Simulation summary

Formula	Symmetry	Theory	Remark	Energy relative to the composition-weighted average of Pb<sub>4</sub>SSeTe<sub>2</sub> and Sn<sub>4</sub>SSeTe<sub>2</sub> in their P4mm forms [meV/atom]
Sn<sub>3</sub>PbSSeTe<sub>2</sub>	I4mm	DFT-HSE06	doubtful: it includes the strain energy of another functional's geometry	4.208